- a-InGaZnO₄ (low density, 5.24 g/cc), In atom (neighbours O at 2.06, 2.07, 2.16, 2.17 and 2.25 Å; nearest metal Ga at 2.91 Å; 6.5 Å from the defect) at an O vacancy (charge +1; the missing O was bonded to 2 In and 1 Ga; nearest metals In at 2.4 Å, In at 2.5 Å, Ga at 3.1 Å, Ga at 3.1 Å and In at 3.5 Å): r2SCAN (remark: a learned potential made the glass; this form is never the stable one in HSE06) net s spin on the atom (in its PAW sphere) 0.004 electrons, net p spin on the atom (in its PAW sphere) 0.002 electrons, net d spin on the atom (in its PAW sphere) 0.000 electrons
- lutetium-doped wurtzite Al₀.₈₃Sc₀.₁₇N (4.17% of cation sites), fully relaxed Al₃₈Sc₈Lu₂N₄₈ supercell, one special quasi-random structure: r2SCAN+rVV10 mean Born effective charge of Al (perpendicular to c) 2.59 e, mean Born effective charge of Al (along c) 2.72 e, mean Born effective charge of Lu (perpendicular to c) 2.79 e, mean Born effective charge of Lu (along c) 3.11 e, mean Born effective charge of Sc (perpendicular to c) 3.01 e, mean Born effective charge of Sc (along c) 3.23 e
- bare bixbyite Y₂O₃(111) surface, reaction YCl3(NH3)* + 3 H* (on O) → Y vacancy holding 3 H + YCl3(NH3)(g) at a top Y atom (originally bonded to 5 O), surface area of 1.94 nm² per cell: r2SCAN+rVV10 (remark: not checked against measurements; a state may be metastable) desorption energy of the etch product 5.69 eV
- adlayer of tmm on Ru(10-11), 0.93 nm² cell, tmm: trimethylenemethane: rev-vdW-DF2 work function (4.3 per nm²) 4.08 eV, mean Bader charge per adsorbate (4.3 per nm²) -0.54 e
- amorphous mixed oxide of indium, gallium and zinc in the atomic proportions 4:1:1, O atom (bonded to 3 In and 1 Zn at 2.01 to 2.23 Å), no defects, quench #3: LAK on r2SCAN geometries (remark: such values missed their lab check; a learned potential made the glass) quadrupole coupling C_Q of ¹⁷O 3.13 MHz
- pristine W(110), reaction [C9H15N2]* + Hf(NMe2)4 → NMe2* + [C9H15N2]Hf(NMe2)3* (Hf(NMe2)4 = tetrakis(dimethylamido)hafnium) at a full inhibitor layer of 1,3-diisopropylimidazol-2-ylidene (bound by IiPr → C9H15N2* + ½ H2; 1.3 per nm²), A = 1.48 nm² per cell: optB88-vdW//r2SCAN+rVV10 (remark: not checked against measurements; from a constrained structure, not a true saddle) transition-state energy (relative to the separated reactants) 2.10 eV, activation barrier (from the adsorbed state) 3.34 eV
- gas-phase reaction NiCl2(PMe3)2 → NiCl2(PMe3) + PMe3: ωB97M(2)//PBE0-D3(BJ) (remark: this method missed its lab check; far from the other functionals; a ground state's spin is unsure) bond dissociation enthalpy at 298 K 220.6 kJ/mol
- bare monoclinic HfO₂(1̄11) substrate, ordered monolayer of the carboxylic acid C13H23F3O2 (R-COOH → RCOO* + H*, R = 12,12,12-trifluorododecyl, H* on a surface anion), surface density 4.58 molecules per nm², 2 in each cell: r2SCAN+rVV10 on rev-vdW-DF2 geometries (remark: this kind of calculation missed its lab check; such changes were mostly too negative) change in work function on coating (the step in the vacuum level, with no band bending) 1.32 eV
- Sn substituting for one Si atom at a depth of 4.1 Å in Si-terminated NbSi₂(101̄2): rev-vdW-DF2 height of Sn above the clean surface's top atoms -4.06 Å, displacement of Sn from the lattice site 0.08 Å, distance from Sn to the nearest Si 2.69 Å, distance from Sn to the nearest Nb 2.72 Å, Bader charge of Sn -0.11 e, largest displacement of a host atom 0.20 Å
- aqueous SiHF₂-GeH₃ + F⁻ reaction (Si–Ge cleavage, SiGe cluster model), explicit solvation by 3 further H2O, 1 mol dm⁻³ etchant, by an associative mechanism: LC-ωPBE-D3(BJ)/SMD//B3LYP-D4 (remark: this method missed its lab check) Gibbs energy of the reactant complex relative to the separated reactants (25 °C) 45.5 kJ/mol, Gibbs energy of the first intermediate relative to the separated reactants (adduct, 25 °C) -7.3 kJ/mol, Gibbs energy of the second intermediate relative to the separated reactants (adduct, 25 °C) 29.5 kJ/mol, Gibbs energy of the third transition state relative to the separated reactants (Si-Ge breaks, 25 °C) 58.7 kJ/mol, Gibbs energy of the third intermediate relative to the separated reactants (with the bond broken and a new group on the center, 25 °C) 34.5 kJ/mol, Gibbs energy of the product complex relative to the separated reactants (25 °C) -104.1 kJ/mol
- bare Mo(110), MoCl5 adsorbed on a full inhibitor layer of diethyl sulfide (bound by Et2S → C2H5S* + C2H5*; 2.6 per nm²), less one molecule per cell,, 1.54 nm² cell: r2SCAN+rVV10 (remark: not checked against measurements; the reference layer relaxed to a lower form) molecular adsorption energy (negative if bound) -6.62 eV
- the gas-phase protolysis Ir(MeCp)(chd) + N2H4 → Ir(NH2NH)(chd) + MeCpH, MeCpH: 1-methylcyclopentadiene, chd: 1,3-cyclohexadiene: transition-state theory with Eckart tunneling on r2SCAN-D4//ωB97X-D3(BJ) (remark: the same calculation in ωB97M-V missed its lab check on rates) log10 of the rate constant in cm³ molecule⁻¹ s⁻¹ (100 °C, high-pressure limit) -31.7, log10 of the rate constant in cm³ molecule⁻¹ s⁻¹ (200 °C, high-pressure limit) -28.2, log10 of the rate constant in cm³ molecule⁻¹ s⁻¹ (300 °C, high-pressure limit) -25.9, log10 of the rate constant in cm³ molecule⁻¹ s⁻¹ (400 °C, high-pressure limit) -24.3
- a-InZnO (In:Zn = 1:3), O atom (bonded to 1 In and 3 Zn; 2.78 Å from the defect) at interstitial H (charge +1; as a hydroxyl; nearest metals Zn at 2.4 Å, Zn at 2.5 Å, Zn at 2.5 Å, Zn at 2.5 Å and In at 2.6 Å): LAK on r2SCAN geometries (remark: such values missed their lab check; a learned potential made the glass) quadrupole coupling C_Q of ¹⁷O 4.50 MHz
- gas-phase reaction Si(CH3)2(N(CH3)2)2 + Si(O)(OSiH3)3 → Si(CH2)(CH3)(N(CH3)2)2 + Si(OH)(OSiH3)3, second reactant: a molecular model of a non-bridging oxygen, which is an Si-O radical; surface modeled: silica: PW6B95-D3(BJ)//ωB97X-D3(BJ) (remark: not checked against measurements) activation enthalpy at 298 K (from separated reactants, doublet path) -40.5 kJ/mol
- SiF₃* dissociation to SiF₂* + F* on Si-terminated PtSi(011) (cell axes ordered b < a < c): r2SCAN+rVV10//rev-vdW-DF2 (remark: the same calculation in rev-vdW-DF2 missed its lab check) activation barrier from the adsorbed reactant 0.74 eV
- V_O-2H complex in a-InGaO with In:Ga = 1:1, averaged across sites: HISS (remark: a learned potential made the glass; not checked against measurements) lowest single-hop barrier (charge 0, from two H on metals to one H on metal and a hydroxyl) 1.50 eV, lowest single-hop barrier (charge 0, H moves among the metals) 1.18 eV
- TiO₂:Ge (rutile, 1 Ge_Ti in 8 f.u.), coherent (110) epitaxy on MoO₂, film symmetry Cm, indexed on the ideal rutile cell with a ≤ b: LDA (remark: not checked against measurements; for one orientation of the dopants; the cell is polar, so this may be a frozen ferroelectric's response; undoped rutile TiO2 comes out much too soft; includes local shifts around the defects) ionic polarization from formal charges 1.5 μC/cm²
- iridium (111) surface, bare before adsorption, with 1.3 × 10¹⁴ Br atoms/cm² adsorbed, surface area of 0.76 nm² per cell: RPBE//r2SCAN+rVV10 (remark: r2SCAN+rVV10 missed its lab check on level shifts) work function 4.92 eV, change in work function from the unmodified surface -0.44 eV
- gaseous As(NMe2)2⁻, singlet, anion of: bis(dimethylamido)arsenic: ωB97X-D3(BJ) zero-point energy 4.421 eV
- amorphous mixed oxide of indium, gallium and zinc in the atomic proportions 2:1:1, In atom (neighbours O at 2.06, 2.08, 2.15 and 2.15 Å; nearest metal Ga at 2.97 Å; 2.15 Å from the defect) at an O vacancy (charge +1; the missing O was bonded to 1 In, 2 Ga and 1 Zn; nearest metals Ga at 1.8 Å, Ga at 1.9 Å, In at 2.2 Å, Zn at 2.2 Å and In at 3.7 Å): HSE06 on r2SCAN geometries (remark: not checked against measurements; a learned potential made the glass; this method's Ga and In couplings were 30 to 70% too small in two measured radicals; the isotropic part lacks core polarization; this form is never the stable one in HSE06) isotropic ¹¹⁵In hyperfine coupling 738 MHz, principal ¹¹⁵In hyperfine value (smallest in size) 710 MHz, principal ¹¹⁵In hyperfine value (middle in size) 711 MHz, principal ¹¹⁵In hyperfine value (largest in size) 792 MHz
- dissociation of SiI₃N(C(CH₃)(NCH(CH₃)₂))(CH(CH₃)₂)* into SiI₂N(C(CH₃)(NCH(CH₃)₂))(CH(CH₃)₂)* and I* on the Si-terminated NiSi₂(111) surface: rev-vdW-DF2 (remark: this method missed its lab check; a lower, chelated state may have been missed; the barrier may be too low, as DFT didn't follow the whole path) activation barrier from the adsorbed reactant 0.26 eV
- cleavage of acac* into CH₃CCHC(CH₃)O* and O* on Al/Rh-terminated RhAl(110), acac: acetylacetonate: r2SCAN+rVV10//rev-vdW-DF2 (remark: the same calculation in rev-vdW-DF2 missed its lab check) activation barrier from the adsorbed reactant 0.42 eV
- Si (Fd-3m), interstitial F at the 90° Shockley partial, Burgers vector 1/6⟨112⟩, line along ⟨110⟩, glide plane (111), core structure: glide set, with the double-period reconstruction, one defect per 15.4 Å of line: HSE06 on r2SCAN geometries (remark: the same calculation in r2SCAN missed its lab check) binding energy to the dislocation (positive if they attract, charge +1) 0.85 eV, binding energy to the dislocation (positive if they attract, charge -1) 1.06 eV
- bimolecular metathesis of gaseous Si(CH₃)₃(N(CH₃)₂) and Zn(C₂H₅)₂ to gaseous Si(CH₂CH₃)(CH₃)₂(N(CH₃)₂) and Zn(C₂H₅)(CH₃): transition-state theory with Eckart tunneling on r2SCAN-D4//ωB97X-D3(BJ) (remark: not checked against measurements) log10 of the rate constant in cm³ molecule⁻¹ s⁻¹ (100 °C, high-pressure limit) -39.0, log10 of the rate constant in cm³ molecule⁻¹ s⁻¹ (200 °C, high-pressure limit) -34.5, log10 of the rate constant in cm³ molecule⁻¹ s⁻¹ (300 °C, high-pressure limit) -31.5, log10 of the rate constant in cm³ molecule⁻¹ s⁻¹ (400 °C, high-pressure limit) -29.4